Relaxed structures from a DFT study of Be on Ga's site at the Ga core of the Lomer edge dislocation in GaAs (F-43m)

They can include metastable forms and reference structures, such as a clean host or a free molecule. Learned potentials proposed many of the starting structures, and made any amorphous part.

The defect in the dipole's cell (As280BeGa279, charge -1), relaxed in r2SCAN:
560
Lattice="19.9079 -20.1493 -2.0116 19.9108 20.1493 1.9971 0 0 16.0337" pbc="T T T"
Ga 11.842 -1.262 -0.061
Ga 19.95 -18.004 -0.008
As 22.043 -16.567 -0.009
As 18.073 -16.512 -0.008
Ga 24.428 -12.286 -0.01
Ga 20.436 -12.248 -0.008
Ga 16.542 -12.139 -0.006
Ga 12.63 -11.975 -0.005
As 26.509 -10.887 -0.01
As 18.529 -10.752 -0.007
As 22.451 -10.812 -0.01
As 10.615 -10.671 -0.005
As 14.636 -10.675 -0.006
Ga 8.644 -6.659 -0.008
Ga 12.593 -6.663 -0.008
Ga 16.485 -6.553 -0.011
Ga 20.359 -6.472 -0.009
Ga 24.372 -6.468 -0.01
Ga 28.466 -6.381 -0.011
Ga 32.584 -6.382 -0.012
As 10.62 -5.338 -0.021
As 6.735 -5.215 -0.01
As 14.495 -5.21 -0.015
As 18.349 -5.033 -0.01
As 22.313 -5.027 -0.009
As 26.354 -4.976 -0.011
As 34.696 -4.977 -0.012
As 30.525 -4.857 -0.012
Ga 9.405 -1.256 -0.027
Ga 5.567 -0.821 -0.006
Ga 15.669 -0.827 -0.015
Ga 1.547 -0.741 -0.001
Ga 19.684 -0.742 -0.009
Ga 23.724 -0.699 -0.009
Ga 37.327 -0.698 -0.014
Ga 27.816 -0.621 -0.011
Ga 33.235 -0.621 -0.012
As 19.556 -19.406 1.997
Ga 18.29 -15.095 1.997
Ga 22.256 -15.143 1.996
As 20.327 -13.672 1.996
As 24.345 -13.739 1.995
As 16.475 -13.517 1.998
Ga 18.523 -9.356 1.996
Ga 22.449 -9.366 1.995
Ga 26.497 -9.397 1.994
Ga 10.615 -9.326 1.999
Ga 14.622 -9.327 1.997
As 8.611 -8.006 1.997
As 12.621 -8.01 1.996
As 16.573 -7.926 1.994
As 20.466 -7.898 1.995
As 24.461 -7.93 1.994
As 28.511 -7.879 1.993
Ga 10.619 -4.025 1.994
Ga 6.854 -3.862 1.999
Ga 14.378 -3.863 1.997
Ga 18.152 -3.623 1.996
Ga 22.124 -3.595 1.995
Ga 26.218 -3.521 1.994
Ga 34.833 -3.521 1.992
Ga 30.525 -3.362 1.993
As 8.795 -2.506 1.995
As 12.44 -2.504 1.982
As 5.126 -2.213 2
As 16.106 -2.215 1.995
As 20.045 -2.148 1.996
As 24.056 -2.119 1.995
As 36.994 -2.119 1.99
As 28.222 -2.025 1.994
As 32.829 -2.025 1.992
Ga 8.182 1.901 1.996
Ga 13.051 1.895 1.992
Ga 4.055 2.095 2.002
Ga 17.178 2.092 1.994
Ga 21.19 2.144 1.996
Ga 25.128 2.205 1.996
Ga 35.924 2.206 1.99
Ga 28.792 2.681 1.994
Ga 32.259 2.681 1.992
As 10.615 3.1 1.998
As 6.239 3.464 2.001
As 14.992 3.46 1.997
As 19.096 3.581 1.997
As 23.067 3.636 1.997
As 26.769 3.932 1.994
As 34.282 3.933 1.992
As 30.526 4.278 1.993
Ga 8.598 7.711 1.999
Ga 12.634 7.708 1.997
Ga 16.71 7.858 1.996
Ga 20.704 7.899 1.996
Ga 24.598 8.009 1.996
Ga 28.512 8.173 1.994
As 10.616 9.237 2
As 14.63 9.26 1.998
As 18.688 9.333 1.997
As 22.611 9.396 1.995
As 26.504 9.473 1.995
Ga 24.655 13.592 1.993
Ga 16.769 13.679 1.999
Ga 20.781 13.675 1.997
As 18.828 15.122 1.997
As 22.792 15.114 1.995
Ga 19.95 -18.004 4.002
As 22.044 -16.567 4
As 18.073 -16.512 4.001
Ga 24.428 -12.286 4
Ga 20.435 -12.247 4.001
Ga 16.541 -12.138 4.002
Ga 12.63 -11.974 4.003
As 26.509 -10.887 3.998
As 18.528 -10.75 4.002
As 22.45 -10.812 3.999
As 10.615 -10.67 4.004
As 14.635 -10.673 4.003
Ga 8.639 -6.669 4.005
Ga 12.595 -6.67 4.003
Ga 16.493 -6.562 4.002
Ga 20.362 -6.474 4
Ga 24.373 -6.469 3.998
Ga 28.467 -6.381 3.998
Ga 32.583 -6.382 3.997
As 10.617 -5.352 4.004
As 6.73 -5.221 4.005
As 14.501 -5.221 4.003
As 18.352 -5.036 4.001
As 22.315 -5.027 4
As 26.355 -4.977 3.998
As 34.695 -4.977 3.996
As 30.525 -4.857 3.997
Ga 9.401 -1.242 4.004
Ga 11.837 -1.246 4.004
Ga 5.559 -0.825 4.007
Ga 15.675 -0.828 4.002
Ga 1.545 -0.743 4.008
Ga 19.687 -0.744 4.001
Ga 23.725 -0.699 3.999
Ga 37.326 -0.699 3.995
Ga 27.817 -0.622 3.998
Ga 33.234 -0.621 3.996
As 7.752 0.528 4.006
As 13.482 0.526 4.002
As 3.68 0.693 4.008
As 17.552 0.692 4.001
As 21.584 0.743 4
As 25.621 0.816 4
As 35.431 0.817 3.994
As 29.282 1.342 3.998
As 31.77 1.343 3.997
Ga 10.616 4.621 4.004
Ga 6.4 4.904 4.006
Ga 14.831 4.901 4.003
Ga 18.885 5.004 4.001
Ga 22.851 5.053 4.001
Ga 26.68 5.306 3.999
Ga 34.371 5.307 3.996
Ga 30.526 5.579 3.997
As 8.581 6.208 4.005
As 12.651 6.207 4.004
As 16.794 6.407 4.002
As 20.813 6.475 4.001
As 24.666 6.631 4
As 28.516 6.838 3.998
As 32.535 6.839 3.997
Ga 10.617 10.741 4.004
Ga 14.644 10.75 4.003
Ga 18.69 10.779 4.002
Ga 22.617 10.792 3.999
Ga 26.521 10.824 3.997
As 16.68 12.217 4.003
As 20.673 12.249 4.001
As 24.567 12.22 3.997
As 12.631 12.27 4.004
Ga 22.99 16.526 4
Ga 19.018 16.554 4.002
As 21.098 18.001 4
As 19.557 -19.406 6.006
Ga 18.29 -15.095 6.005
Ga 22.256 -15.143 6.005
As 20.327 -13.673 6.005
As 24.345 -13.74 6.004
As 16.475 -13.517 6.006
Ga 18.523 -9.355 6.007
Ga 22.449 -9.366 6.004
Ga 26.497 -9.397 6.003
Ga 10.616 -9.326 6.009
Ga 14.622 -9.327 6.008
As 8.611 -8.006 6.014
As 12.621 -8.01 6.01
As 16.573 -7.926 6.011
As 20.466 -7.897 6.006
As 24.461 -7.929 6.003
As 28.51 -7.879 6.002
Ga 10.619 -4.025 6.014
Ga 6.854 -3.862 6.011
Ga 14.378 -3.863 6.01
Ga 18.152 -3.623 6.006
Ga 22.124 -3.595 6.004
Ga 26.218 -3.521 6.002
Ga 34.833 -3.521 6
Ga 30.525 -3.362 6.001
As 8.795 -2.506 6.013
As 12.44 -2.504 6.027
As 5.126 -2.213 6.013
As 16.106 -2.215 6.008
As 20.045 -2.148 6.006
As 24.056 -2.119 6.004
As 36.994 -2.119 5.999
As 28.222 -2.025 6.002
As 32.829 -2.025 6
Ga 8.182 1.901 6.016
Ga 13.051 1.896 6.014
Ga 4.055 2.095 6.014
Ga 17.178 2.092 6.007
Ga 21.19 2.144 6.005
Ga 25.128 2.205 6.004
Ga 35.924 2.206 5.999
Ga 28.792 2.681 6.002
Ga 32.259 2.681 6.001
As 10.615 3.1 6.01
As 6.239 3.464 6.011
As 14.992 3.46 6.008
As 19.096 3.581 6.006
As 23.067 3.635 6.005
As 26.769 3.932 6.003
As 34.282 3.932 6
As 30.526 4.277 6.001
Ga 8.598 7.711 6.011
Ga 12.634 7.708 6.01
Ga 16.711 7.858 6.009
Ga 20.705 7.899 6.005
Ga 24.601 8.012 6.004
Ga 28.512 8.174 6.002
As 10.617 9.237 6.009
As 14.631 9.26 6.008
As 18.689 9.333 6.007
As 22.612 9.397 6.004
As 26.507 9.477 6.003
Ga 24.65 13.588 6.003
Ga 16.768 13.679 6.007
Ga 20.779 13.674 6.005
As 18.827 15.122 6.006
As 22.79 15.113 6.005
Ga 19.951 -18.004 8.01
As 22.045 -16.568 8.009
As 18.074 -16.512 8.009
Ga 24.428 -12.286 8.008
Ga 20.436 -12.248 8.009
Ga 16.542 -12.139 8.011
Ga 12.63 -11.975 8.012
As 26.509 -10.886 8.007
As 18.529 -10.752 8.011
As 22.45 -10.812 8.008
As 10.615 -10.671 8.013
As 14.636 -10.675 8.011
Ga 8.644 -6.659 8.019
Ga 12.593 -6.663 8.014
Ga 16.485 -6.553 8.016
Ga 20.359 -6.472 8.01
Ga 24.372 -6.468 8.007
Ga 28.466 -6.381 8.006
Ga 32.584 -6.381 8.005
As 10.62 -5.338 8.03
As 6.735 -5.214 8.02
As 14.495 -5.21 8.022
As 18.349 -5.033 8.012
As 22.313 -5.027 8.009
As 26.354 -4.976 8.007
As 34.696 -4.977 8.005
As 30.525 -4.856 8.006
Ga 9.405 -1.256 8.035
Ga 5.567 -0.821 8.02
Ga 15.669 -0.827 8.018
Ga 1.548 -0.742 8.017
Ga 19.684 -0.742 8.011
Ga 23.724 -0.699 8.008
Ga 37.327 -0.698 8.003
Ga 27.816 -0.621 8.007
Ga 33.235 -0.621 8.005
As 7.76 0.525 8.021
As 13.477 0.522 8.018
As 3.683 0.692 8.018
As 17.55 0.691 8.011
As 21.583 0.743 8.009
As 25.621 0.816 8.008
As 35.431 0.817 8.003
As 29.282 1.342 8.006
As 31.77 1.343 8.005
Ga 10.615 4.617 8.021
Ga 6.401 4.903 8.018
Ga 14.828 4.891 8.02
Ga 18.884 5.004 8.011
Ga 22.851 5.053 8.009
Ga 26.68 5.306 8.007
Ga 34.371 5.307 8.004
Ga 30.526 5.579 8.005
As 8.581 6.208 8.014
As 12.65 6.204 8.014
As 16.791 6.403 8.014
As 20.813 6.475 8.01
As 24.665 6.631 8.007
As 28.516 6.838 8.006
As 32.535 6.838 8.004
Ga 10.617 10.741 8.014
Ga 14.644 10.751 8.012
Ga 18.692 10.781 8.011
Ga 22.617 10.792 8.009
Ga 26.522 10.824 8.009
As 16.68 12.218 8.012
As 24.567 12.22 8.01
As 12.631 12.27 8.013
As 20.674 12.25 8.01
Ga 22.99 16.526 8.01
Ga 19.018 16.554 8.011
As 21.098 18.001 8.01
Ga 11.841 -1.262 8.07
As 19.562 -19.407 10.014
Ga 18.29 -15.095 10.014
Ga 22.256 -15.143 10.013
As 20.327 -13.673 10.013
As 24.344 -13.739 10.012
As 16.475 -13.518 10.015
Ga 18.523 -9.356 10.015
Ga 22.448 -9.365 10.012
Ga 26.496 -9.396 10.011
Ga 10.616 -9.325 10.017
Ga 14.622 -9.326 10.015
As 8.607 -8.012 10.017
As 12.622 -8.009 10.018
As 16.573 -7.927 10.017
As 20.466 -7.897 10.014
As 24.46 -7.929 10.011
As 28.51 -7.878 10.01
Ga 10.62 -3.99 10.035
Ga 6.879 -3.844 10.022
Ga 14.332 -3.831 10.018
Ga 18.139 -3.616 10.015
Ga 22.12 -3.593 10.013
Ga 26.216 -3.52 10.011
Ga 34.834 -3.52 10.009
Ga 30.525 -3.362 10.01
As 5.134 -2.212 10.024
As 16.092 -2.212 10.024
As 20.038 -2.149 10.015
As 24.053 -2.118 10.012
As 36.996 -2.118 10.008
As 28.221 -2.024 10.011
As 32.83 -2.024 10.009
Ga 8.183 1.895 10.04
Ga 4.058 2.095 10.024
Ga 17.175 2.092 10.018
Ga 21.189 2.144 10.014
Ga 25.127 2.205 10.013
Ga 35.924 2.207 10.007
Ga 28.792 2.681 10.01
Ga 32.259 2.681 10.009
As 10.615 3.092 10.02
As 14.984 3.446 10.024
As 6.241 3.46 10.021
As 19.095 3.579 10.015
As 23.067 3.636 10.013
As 26.769 3.932 10.011
As 34.282 3.932 10.009
As 30.526 4.277 10.01
Ga 8.598 7.711 10.019
Ga 12.634 7.708 10.018
Ga 16.712 7.86 10.016
Ga 20.705 7.899 10.014
Ga 24.599 8.009 10.011
Ga 28.512 8.173 10.011
As 10.616 9.237 10.017
As 14.63 9.26 10.016
As 18.689 9.334 10.015
As 22.611 9.396 10.013
As 26.504 9.473 10.011
Ga 24.655 13.592 10.014
Ga 16.769 13.679 10.016
Ga 20.781 13.676 10.015
As 18.828 15.122 10.015
As 22.792 15.115 10.015
As 8.8 -2.468 10.068
As 12.419 -2.447 10.136
Ga 13.053 1.86 10.055
Ga 19.951 -18.004 12.017
As 22.045 -16.568 12.016
As 18.074 -16.513 12.017
Ga 24.428 -12.285 12.016
Ga 20.436 -12.248 12.017
Ga 16.541 -12.138 12.019
Ga 12.63 -11.975 12.02
As 26.509 -10.886 12.015
As 18.529 -10.752 12.019
As 22.45 -10.812 12.016
As 10.615 -10.67 12.021
As 14.636 -10.675 12.019
Ga 8.636 -6.668 12.022
Ga 12.596 -6.658 12.02
Ga 16.482 -6.552 12.019
Ga 20.357 -6.47 12.017
Ga 24.372 -6.468 12.015
Ga 28.466 -6.38 12.014
Ga 32.583 -6.381 12.013
As 10.61 -5.354 12.021
As 6.733 -5.215 12.022
As 14.498 -5.206 12.02
As 18.346 -5.032 12.018
As 22.312 -5.026 12.017
As 26.354 -4.976 12.015
As 34.696 -4.977 12.013
As 30.525 -4.856 12.014
Be 11.976 -1.306 12.022
Ga 9.682 -1.156 12.021
Ga 5.603 -0.814 12.024
Ga 15.619 -0.798 12.018
Ga 1.557 -0.74 12.025
Ga 19.675 -0.741 12.018
Ga 23.72 -0.698 12.016
Ga 37.33 -0.698 12.012
Ga 27.815 -0.621 12.015
Ga 33.236 -0.621 12.013
As 13.367 0.414 12.019
As 7.821 0.479 12.023
As 3.7 0.685 12.025
As 17.536 0.684 12.018
As 21.578 0.741 12.017
As 25.619 0.816 12.017
As 35.433 0.817 12.011
As 29.281 1.342 12.015
As 31.77 1.343 12.013
Ga 10.613 4.615 12.021
Ga 6.399 4.903 12.023
Ga 14.832 4.896 12.019
Ga 18.884 5.004 12.018
Ga 22.851 5.053 12.017
Ga 26.68 5.306 12.015
Ga 34.371 5.307 12.013
Ga 30.526 5.579 12.014
As 8.58 6.208 12.022
As 12.65 6.203 12.021
As 16.794 6.406 12.019
As 20.813 6.475 12.018
As 24.665 6.631 12.016
As 28.516 6.838 12.015
As 32.535 6.838 12.013
Ga 10.616 10.742 12.021
Ga 14.644 10.751 12.02
Ga 18.691 10.781 12.019
Ga 22.617 10.792 12.017
Ga 26.519 10.82 12.015
As 16.68 12.218 12.02
As 24.567 12.22 12.017
As 12.631 12.27 12.021
As 20.674 12.25 12.018
Ga 22.997 16.531 12.019
Ga 19.02 16.555 12.019
As 21.101 18.002 12.019
As 12.419 -2.447 13.907
As 19.557 -19.406 14.022
Ga 18.29 -15.095 14.022
Ga 22.256 -15.143 14.02
As 20.327 -13.673 14.021
As 24.345 -13.74 14.019
As 16.475 -13.518 14.023
Ga 18.523 -9.356 14.022
Ga 22.449 -9.365 14.02
Ga 26.497 -9.396 14.019
Ga 10.616 -9.325 14.025
Ga 14.622 -9.326 14.023
As 8.607 -8.012 14.027
As 12.622 -8.009 14.022
As 16.573 -7.927 14.021
As 20.466 -7.897 14.021
As 24.461 -7.929 14.019
As 28.51 -7.878 14.018
Ga 10.62 -3.989 14.007
Ga 6.879 -3.844 14.022
Ga 14.333 -3.832 14.022
Ga 18.139 -3.616 14.021
Ga 22.12 -3.593 14.02
Ga 26.216 -3.52 14.019
Ga 34.834 -3.521 14.017
Ga 30.525 -3.362 14.018
As 8.8 -2.468 13.973
As 5.134 -2.212 14.023
As 16.092 -2.212 14.012
As 20.039 -2.148 14.021
As 24.053 -2.118 14.02
As 36.996 -2.118 14.015
As 28.221 -2.024 14.019
As 32.83 -2.024 14.017
Ga 8.183 1.895 14.006
Ga 13.053 1.86 13.984
Ga 4.058 2.095 14.026
Ga 17.175 2.092 14.017
Ga 21.189 2.144 14.02
Ga 25.127 2.205 14.021
Ga 35.924 2.206 14.015
Ga 28.792 2.681 14.019
Ga 32.259 2.681 14.017
As 10.615 3.092 14.023
As 14.984 3.446 14.015
As 6.241 3.46 14.025
As 19.095 3.579 14.022
As 23.067 3.635 14.021
As 26.769 3.932 14.019
As 34.282 3.932 14.017
As 30.526 4.277 14.018
Ga 8.598 7.711 14.025
Ga 12.634 7.708 14.023
Ga 16.711 7.86 14.023
Ga 20.705 7.899 14.022
Ga 24.599 8.01 14.02
Ga 28.512 8.174 14.019
As 10.616 9.237 14.025
As 14.63 9.26 14.024
As 18.689 9.334 14.023
As 22.612 9.397 14.021
As 26.505 9.474 14.02
Ga 24.655 13.593 14.02
Ga 16.769 13.68 14.024
Ga 20.782 13.677 14.022
As 18.828 15.122 14.023
As 22.792 15.115 14.022
As 7.76 0.525 16.025
As 13.477 0.522 16.021
As 3.683 0.692 16.032
As 17.55 0.691 16.024
As 21.583 0.743 16.025
As 25.621 0.816 16.025
As 35.431 0.817 16.02
As 29.282 1.342 16.023
As 31.77 1.343 16.022
Ga 10.614 4.617 16.021
Ga 6.401 4.903 16.028
Ga 14.827 4.891 16.019
Ga 18.883 5.004 16.025
Ga 22.851 5.053 16.025
Ga 26.68 5.306 16.023
Ga 34.371 5.307 16.021
Ga 30.526 5.579 16.022
As 8.581 6.208 16.029
As 12.65 6.204 16.027
As 16.791 6.403 16.025
As 20.813 6.475 16.026
As 24.665 6.631 16.024
As 28.516 6.838 16.023
As 32.535 6.838 16.021
Ga 10.617 10.742 16.029
Ga 14.644 10.751 16.028
Ga 18.691 10.781 16.027
Ga 22.617 10.792 16.025
Ga 26.519 10.82 16.025
As 16.68 12.218 16.028
As 24.567 12.22 16.023
As 12.631 12.27 16.029
As 20.674 12.25 16.026
Ga 22.997 16.531 16.025
Ga 19.02 16.555 16.027
As 21.101 18.002 16.025
